Simulation summary

Crystal, Space group, Theory, Result, measured
chalcopyrite ZnGeAs2, I-42d, vdW-DF3-opt2, elastic modulus C33 96.3 GPa; elastic modulus C44 49.7 GPa; elastic modulus C66 48.8 GPa, -
β-pyrochlore KOs₂O₆, -, DFT (PBE), longitudinal velocity of sound 6.05 km s⁻¹; shear-wave speed 3.53 km s⁻¹; TD 475 K, Debye temperature = 280 K (β-pyrochlore)